Calculated properties

derived from the RPA on a second structure type (on r2SCAN's orbitals) run on CsCdAs in P4/nmm, #129 finished: absolute RPA energy difference from the half-Heusler form = 534 meV per atom